Simulation summary

monoclinic ZrO₂, B_Zr; DD-RSH-CAM (remark: this charge state isn't settled); distance from the B atom to its nearest neighbour, O (charge +2) 1.35 Å; displacement of the B atom from the lattice site (charge +2) 1.42 Å
B-Ta₂O₅ (space group C2/c), B_O, on the 8f site with 2 Ta neighbours at a mean 1.92 Å; HSE06 (remark: this charge state isn't settled); distance from the B atom to its nearest neighbour, O (charge -2) 1.44 Å; displacement of the B atom from the lattice site (charge -2) 1.30 Å
alpha-MoO₃, B_Mo; r2SCAN+rVV10; distance from the B atom to its nearest neighbour, O (charge -3) 1.24 Å; displacement of the B atom from the lattice site (charge -3) 1.12 Å
cubic Dy₂O₃, Bᵢ; HSE06; distance from the B atom to its nearest neighbour, O (charge -2) 1.44 Å; distance from the B atom to its nearest neighbour, O (charge -3) 1.50 Å